Simulation summary

PBE0-D3(BJ)//ωB97X-D3(BJ) gives the gas-phase dissociative ionization e⁻ + MgMe → Mg + CH3⁺ + 2 e⁻ (remark: not checked against measurements) a thermochemical threshold Eth(0 K) of 11.11 eV.
r2SCAN meta-GGA gives an O atom (bonded to 2 In and 2 Zn; 3.59 Å from the defect) at interstitial H (charge +1; as a hydroxyl; nearest metals Zn at 2.4 Å, Zn at 2.6 Å, In at 2.7 Å, In at 2.9 Å and Zn at 3.0 Å) in In-Ga-Zn oxide (amorphous, 5:1:6 metal atomic ratio) (remark: such values missed their lab check; a learned potential made the glass) a ¹⁷O quadrupole coupling constant (C_Q) of -2.03 MHz and an EFG asymmetry parameter η of 0.51.
r2SCAN-D4/SMD//B3LYP-D4 predicts that Ge–Si bond cleavage in GeH(OH)2-SiH3 (a cluster model of SiGe) by F⁻ in aqueous solution (with 3 extra explicit water molecules and 1 M etchant, via an associative route) (remark: this method missed its lab check; ωB97M-V's barriers for Ge and SiGe are far above those from measured etch rates) has an overall free-energy barrier ΔG‡ (25 °C, largest climb from the reactants or any earlier minimum) of 123.9 kJ mol⁻¹ and a log10 of the Eyring rate constant per bond (s⁻¹) at 25 °C and 1 M etchant of -8.9.
BEEF-vdW on rescaled rev-vdW-DF2 geometries gives Mg in place of one Pd atom 2.3 Å below the Pd(111) surface (remark: the same calculation in rev-vdW-DF2 missed its lab check on pure metals) a substitution energy of Mg for Pd relative to bulk Mg and bulk Pd of -2.34 eV and a segregation energy relative to the equivalent site 4.5 Å below the surface (negative if this site is favored) of -0.16 eV.
ωB97M-V//PBE0-D3(BJ) predicts that the gas-phase reaction ZrCl3(NHtBu) → ZrCl3(NH2) + Me2C=CH2 (remark: not checked against measurements) has a one-step activation enthalpy at 298 K of 256.3 kJ mol⁻¹, a one-step Gibbs energy of the transition state relative to the reactants at 298 K and 1 bar of 250 kJ mol⁻¹, a one-step Gibbs energy of the transition state relative to the reactants at 500 K and 1 bar of 246 kJ mol⁻¹ and a one-step Gibbs energy of the transition state relative to the reactants at 700 K and 1 bar of 242 kJ mol⁻¹.
HSE06 ΔSCF on r2SCAN+rVV10 geometries gives a Cl atom (bonded to Si of the surface; 1.6 Å above the adsorbate-free surface's top heavy atom) of reacted InCl3 (split into In (on Si) and 3 × Cl (on Si)) on bare Si(100), with buckled dimers (p(2×2)) (coverage 0.85 per nm²) (remark: its lab check passed, but had no case like this; other products may be lower) a Cl 2p3/2 binding energy (referenced to the vacuum level of the adsorbate-free surface, calibrated to one measured line) of 203.67 eV.
HSE06 (partly with r2SCAN force constants) + T-matrix and Boltzmann transport gives the point defect Ag_Si in 4H-SiC (4H, Si(h) site, neutral charge state, 3 unpaired electrons, directionally averaged) (remark: the same calculation in r2SCAN missed its lab check; leaves out scattering by the defect's spin or reorientation; from a small supercell, whose images affect the defect strongly) a phononic thermal conductivity at 300 K with 1 × 10¹⁷ defects per cubic centimeter of 465 W/m-K, a κph (T = 300 K, n_def = 1 × 10¹⁸ cm⁻³) of 433 W/m-K, a lattice thermal conductivity at 300 K for a defect concentration of 1 × 10¹⁹ cm⁻³ of 337 W/m-K and a phonon thermal conductivity at 300 K and a defect density of 1 × 10²⁰ cm⁻³ of 164 W/m-K.
HISS gives the H_i–C_Si complex in β-Si3N4 (total magnetic moment 0 μB for q = -1 and 1 μB for q = -2) (remark: it has rearranged away from the named sites; one charge is never the lowest (negative U)) a mass-weighted structural difference ΔQ = (Σ mi ΔR_i²)^½ between charge states -1 and -2 of 3.63 amu^½ Å and a ΔR_max between charge states -1 and -2 of 0.64 Å.
scalar-relativistic LDA predicts that an isolated pair of neutral Na and Xe atoms (lowest electronic state found, classical scattering by the repulsive part of the potential, by centre-of-mass energy) (remark: not checked against measurements) has a diffusion cross section at 100 eV of 3.86 Å², a diffusion cross section at 300 eV of 2.25 Å² and a diffusion cross section at 1000 eV of 1.12 Å².
B2GP-PLYP-D3(BJ)//ωB97X-D3(BJ) predicts that the gas-phase dissociative ionization e⁻ + GeHI → GeH + I⁺ + 2 e⁻ (remark: not checked against measurements) has a thermochemical threshold Eth(0 K) of 13.10 eV.
BEEF-vdW on rescaled rev-vdW-DF2 geometries predicts that S absorbed interstitially just under the Al-terminated (001) surface of CuAl2 (θ phase) (S: 1.4 at./nm², strongest-binding site 2.15–5 Å deep) (remark: the same calculation in rev-vdW-DF2 missed its lab check on pure metals) has an absorption energy (μ_S = E(H2S) − E(H2), gas-phase references, exothermic negative) of 0.95 eV and a ΔE relative to on-surface S of 3.14 eV.
r2SCAN meta-GGA predicts that a Ga atom (with a share of the trapped electrons; neighbours O at 1.89, 1.90 and 1.90 Å; nearest metal In at 2.59 Å; 2.83 Å from the defect) at interstitial H (charge -1; as a hydroxyl; nearest metals Zn at 2.3 Å, Zn at 2.4 Å, Ga at 2.7 Å, Zn at 2.7 Å and Ga at 2.7 Å) in In-Ga-Zn oxide (amorphous, 2:2:1 metal atomic ratio) (remark: not checked against measurements; a learned potential made the glass; the structure isn't a minimum in HSE06; metals trap two of the electrons, and in HSE06 such forms are almost never as stable as charge +1; without the cell's charged background, about 0.2 eV higher per unit of positive charge; with the core hole its sign may differ) has an initial-state chemical shift of the Ga 1s binding energy from its mean in the defect-free film of 0.11 eV and an initial-state Ga 1s core-level shift (CLS) from the same atom's binding energy in the pristine structure of 0.00 eV.
optB88-vdW//rev-vdW-DF2 predicts that the reaction N2H4* + Cl* → NH2NH* + HCl* on the Cu(111) surface (remark: the same calculation in rev-vdW-DF2 missed its lab check; a lower minimum lies just before the saddle; the top lies below the separated reactants or products) has an E_act vs. separately adsorbed reactants of 1.15 eV.
r2SCAN+rVV10 gives a surface Mo atom (bonded to 10 Mo, and to Ti of the adsorbate; level with the adsorbate-free surface's top heavy atom) beside the adsorbed product of the step TiCl3* → TiCl2* + Cl* (earlier: TiCl4 dissociates at its bond to Cl) on clean (110) surface of molybdenum (surface concentration Γ = 0.89 nm⁻²) (remark: the product may have lower forms) a min. Mo-Mo bond distance of 2.62 Å, a longest Mo-Mo bond distance of 3.19 Å and a r(Mo_surf–Ti_ads) of 2.53 Å.
r2SCAN+rVV10 predicts that monoclinic (P21/c) Hf0.5Zr0.5O2 with Cr on 12.5% of the cation sites and compensating vacancies on 3.12% of the O sites (stress-free, one quasi-random Hf14Zr14Cr4O62 cell) has an effective coordination number (ECN) of Cr of 5.4, an average first-shell bond length of Cr of 1.993 Å, an effective coordination number (ECN) of Hf of 6.5, an average first-shell bond length of Hf of 2.116 Å, an effective coordination number (ECN) of Zr of 6.6 and an average first-shell bond length of Zr of 2.134 Å.
transition-state theory on r2SCAN+rVV10 predicts that the reaction MoCl5 → MoCl4* + Cl* at a full inhibitor layer of ethanol (bound by EtOH + OH* → C2H5O* + H2O; 5.9 per nm²), less one molecule per cell, on amorphous HfO2 with 6.7 OH per nm² (1.19 nm² cell, gas at 10 Pa) (remark: not checked against measurements; its electronic state is in doubt; one patch of a glass that a learned potential made; with estimated vibrations) has a lg(A/s⁻¹) for the forward reaction of the adsorbed reactant, T = 400 °C of 10.7 and a log10 of the rate constant from the adsorbed state in s⁻¹ at 400 °C of -2.3.